Simulation summary

calcium chromium nitride (Ca$_{3}$CrN$_{3}$) in Cmcm | DFT-r2SCAN | density: 3.30 g/cm³ | energy above competing phases: -53 meV/atom | cohesive energy: 4.53 eV/atom
Zr$_{2}$O$_{3}$Te in P4/nmm | r2SCAN+rVV10 | formation energy: -3.08 eV per atom
Ba2Nd2Hg2H in I-4 | r2SCAN+rVV10 | bulk modulus: 33 GPa
lutetium bismuth oxide (LuBi$_{3}$O$_{6}$) in Cm, no spin | r2SCAN+U | theoretical least direct gap: 2.19 eV